crystal  symmetry  case  theory  remark  result
SiCl2 on α-cristobalite SiO2(101) with 2.4 trimethylsiloxy and 2.4 OH groups per nm²  -  intact molecule, surface coverage 0.61 nm^-2  r2SCAN+rVV10  distant slab atoms move, so it may depend on the cell's size; one of several forms of this termination; at best metastable, as a reacted form is lower in r2SCAN+rVV10  Bader charge on the adsorbate (net, positive for electron loss) 0.03 e; vacuum level shift upon adsorption 0.45 eV
a 3-atom Au cluster on Ru(0001), with a full layer of H in fcc hollows  -  lowest form found, unreacted with the surface  RPBE  the same calculation in r2SCAN+rVV10 missed its lab check; rests on an intact structure that is metastable against reacting with the surface  energy gain per atom on clustering of isolated adatoms (positive if clustering is favorable) 0.56 eV; energy to remove one atom from the cluster as an isolated adatom 1.03 eV
(10-13) twin boundary of WC (WC structure)  -  -  r²SCAN  -  distance from the center of the largest interstitial hole to the nearest nucleus 1.94 Å
bare Mo(110)  -  reaction [C5H7O2]* + Mo(CO)6 → [C5H7O2]Mo(CO)5* + CO at a full inhibitor layer of acetylacetone (enol) (bound by Hacac → C5H7O2* + ½ H2; 3.3 per nm²), 1.54 nm² cell, gas at 10 Pa  transition-state theory on optB88-vdW//r2SCAN+rVV10  not checked against measurements; an unconfirmed saddle; with estimated vibrations  activation energy for reaction out of the adsorbed state from the Arrhenius equation at 250 °C 1.98 eV; log10 of the rate constant from the adsorbed state in s⁻¹ at 250 °C -10.1; log10 of the back-reaction rate constant in s⁻¹ at 250 °C 6.4; log10 of the reaction probability at 250 °C -22.1
amorphous In-Ga-Zn-O (In:Ga:Zn = 1:1:4)  -  O atom (bonded to 4 Zn; 3.26 Å from the defect) at an O vacancy holding one H (charge -1; as H on metal; the missing O was bonded to 4 Zn; nearest metals Zn at 1.1 Å, Zn at 1.6 Å, Zn at 2.2 Å, Zn at 3.2 Å and Zn at 3.3 Å)  LAK on r2SCAN geometries  such values missed their lab check; a learned potential made the glass; metals trap two of the electrons, and in HSE06 such forms are almost never as stable as charge +1; includes a lasting rearrangement of the glass  C_Q (e²qQ/h) of ¹⁷O -2.08 MHz
gaseous ZnEt⁺  -  singlet, cation of: ethylzinc  ωB97X-D3(BJ)  -  zinc–carbon distance (centre to ligand) 2.019 Å
amorphous In-Ga-Zn-O (In:Ga:Zn = 4:2:3)  -  O atom (bonded to 1 In and 2 Ga; 2.95 Å from the defect) at interstitial H (charge -1; as H on metal; nearest metals In at 2.0 Å, In at 2.0 Å, In at 2.3 Å, Zn at 3.0 Å and Zn at 3.0 Å)  LAK on r2SCAN geometries  such values missed their lab check; a learned potential made the glass; usually not the lowest form at this charge; includes a lasting rearrangement of the glass  C_Q (e²qQ/h) of ¹⁷O 4.80 MHz
W  Im-3m  Si on W's site at the coherent twin boundary on (112)  r²SCAN  not checked against measurements  E_seg at the site nearest the fault plane, negative for binding 0.009 eV; minimum segregation energy among sites near the fault, negative if attractive -0.366 eV
Ta(HCl)NCl3(ads) → TaNCl3(ads) + HCl(ads) on ε-TaN(10-11) (N termination)  -  -  rev-vdW-DF2  this method missed its lab check; the barrier may be far too high, as the path may not begin at the reactant's lowest pose; no saddle, as the path falls straight to the products; a reactant or product has no intact minimum; further bonds break past the saddle  forward barrier on the proposed reaction coordinate, measured from the adsorbed reactant 0.60 eV
CoHF + H⁺ + 2e⁻ channel in the electron ionization of gas-phase CoH2F  -  -  PBE0-D3(BJ)//ωB97X-D3(BJ)  not checked against measurements; a ground state's spin is unsure; a species has a lower, rearranged form  thermochemical reaction threshold ΔE(0 K) 14.06 eV
the aqueous equilibrium [Hf(H3SiO4)(OH)3(H2O)2] + H4SiO4 ⇌ [Hf(H3SiO4)2(OH)2(H2O)2] + H2O  -  ligand, in any protonation state: silicate  LC-ωPBE-D3(BJ)/SMD//B3LYP-D4 with no outer waters  not checked against measurements, and ωB97M-V/SMD's mean absolute error on binding constants is 8.1 log units  log K_eq at 25 °C 5.3
a free-standing (100) film of 3 cation layers cut from antipolar orthorhombic (Pbca) ZrO2  -  indexed on a 10.1 × 5.3 × 5.1 Å cell, bare  PBEsol on r2SCAN+rVV10 geometries  not checked against measurements; it may have no barrier to the lower form; only metastable  specific surface energy (mean of both faces) 2.01 J/m2; energy measured from that of the bulk P21/c monoclinic structure 1161.2 meV per cation; vacuum-level difference ΔE_vac between the two sides (absolute value) 0.32 eV
gas-phase dissociative electron attachment e⁻ + Ta(NtBu)(NEt2)3 → Ta(NtBu)(NEt2)2⁻ + NEt2  -  -  PBE0-D3(BJ)//ωB97X-D3(BJ)  not checked against measurements  thermochemical reaction threshold ΔE(0 K) 3.48 eV
amorphous In-Ga-Zn-O (In:Ga:Zn = 5:1:3)  -  H atom (neighbours Ga at 1.68 Å (which has 3 O), In at 2.13 Å (5 O); nearest O at 2.74 and 2.75 Å) at an O vacancy holding one H (charge 0; as H on metal; the missing O was bonded to 2 In, 1 Ga and 1 Zn; nearest metals Ga at 2.0 Å, In at 2.1 Å, In at 2.2 Å, Zn at 2.4 Å and In at 3.4 Å)  r²SCAN  a learned potential made the glass; this form is never the stable one in HSE06  s contribution to the local spin moment in the PAW sphere 0.022 electrons
otherwise H-covered Si(001)-2×1 with unrebonded SB steps  -  reaction SiH3CH3(g) → SiH2CH3* + H* (dissociative adsorption) at two neighbouring atoms of a step's edge (bare Si and bare Si), 4.73 nm² cell  r2SCAN+rVV10  not checked against measurements  energy of adsorption before reaction, with negative values for bound states -0.27 eV; energy of the product relative to the separated reactants -2.37 eV
unsupported 6-cation-layer HfO2 (001) slab cleaved from the tetragonal P42/nmc phase  -  3.6 × 3.6 × 5.2 Å cell setting, +3% equibiaxial strain, adsorbate-free, no symmetry breaking allowed  r2SCAN+rVV10  not checked against measurements; keeps its phase only while its symmetry is held  surface stress σ_s parallel to the 5.19 Å side of the cell (+ tensile, − compressive) 0.76 N/m; surface stress σ_s perpendicular to the 5.19 Å cell vector (negative if compressive) 0.76 N/m; absolute off-diagonal component of the surface stress tensor, with one axis along the 5.19 Å cell edge 6.49 N/m
amorphous In-Ga-Zn-O (In:Ga:Zn = 10:1:1)  -  In atom (bonded to 6 O at 2.14 to 2.36 Å), pristine, quenched model 2  HSE06 on r2SCAN geometries  such values missed their lab check, which had only other elements; a learned potential made the glass  C_Q (e²qQ/h) of ¹¹⁵In 191 MHz
gaseous W(OMe)2  -  name: dimethoxotungsten  ωB97M-V without VV10//ωB97X-D3(BJ)  a ground state's spin is unsure  permanent dipole moment (PDM) 0.01 D
surface decomposition of Al(CH3)Br* to Al(CH3)* + Br* on the Al termination of Al3Ta(110)  -  -  RPBE//rev-vdW-DF2  this method puts whole depositions too far uphill  ΔE_rxn (species adsorbed separately) 0.32 eV
fcc Cu Σ5(310)[001] STGB (Bi on a host site at the boundary)  -  0 K tensile test normal to the grain boundary with no lateral cell relaxation, one Bi atom for every 0.20 nm² of boundary, 40-site bicrystal model measuring 3.6 Å in its narrowest direction with a boundary every 12 Å  r²SCAN  not checked against measurements; usually a few % past an instability  ideal tensile strength (ITS, max. normal stress) 10.9 GPa
gas-phase reaction Ru(cymene)(chd) → Ru(cyclo[C(CH3)CHCHC(CHCH3)CHCH])(chd) + CH3  -  chd: 1,3-cyclohexadiene, cymene: p-cymene  a collision-limit estimate on PBE0-D3(BJ) with Lindemann falloff  not checked against measurements  upper bound on the rate constant as log10(k/s⁻¹), 300 °C, 100 Pa N2 -9.2
amorphous Si3N4 with 4.3 NH2 and 4.3 NH per nm²  -  reaction N-H* + HfCp(NMe2)3 → N-Hf(C5H5)(NMe2)2* + HNMe2 (HfCp(NMe2)3 = (cyclopentadienyl)tris(dimethylamido)hafnium) at a full inhibitor layer of CF3COOH (bound by CF3COOH + NH2* → C2O2F3* + NH3; 3.4 per nm²), 1.16 nm² cell  r2SCAN+rVV10  not checked against measurements; its edge-sharing tetrahedra may be unusually reactive; one patch of a glass that a learned potential made; the slab has a lower form  net reaction energy with reactants and products at infinite separation 0.51 eV
gas-phase dissociative ionization e⁻ + GaH2(NMe3) → GaH2⁺ + NMe3 + 2 e⁻  -  -  CCSD(T)//ωB97X-D3(BJ)  not checked against measurements  thermochemical reaction threshold ΔE(0 K) 8.01 eV
amorphous In-Ga-Zn-O (In:Ga:Zn = 2:1:1)  -  O atom (bonded to 2 In, 1 Ga and 1 Zn; 2.33 Å from the defect) at interstitial H (charge -1; as H on metal; nearest metals Zn at 1.5 Å, Ga at 2.1 Å, In at 2.6 Å, In at 3.2 Å and Ga at 3.5 Å)  HSE06 on r2SCAN geometries  such values missed their lab check; a learned potential made the glass; usually not the lowest form at this charge  C_Q (e²qQ/h) of ¹⁷O -2.42 MHz